Calculated properties

DD-PBE0 on HSE06 geometries gives a Mg–Mn defect pair (Mg_Ga–Mn_Ga) in wurtzite GaN (space group P63mc) (charge +1, spin 1, about Cs symmetry, nucleus: Ga with 4 N at 1.89 to 2.06 Å, 3.24 Å from the atom with the most spin, mean of 2 alike) a CQ(⁶⁹Ga) of 31.0 MHz and a site spin magnetisation (Voronoi-cell integration) of 0.008 electrons.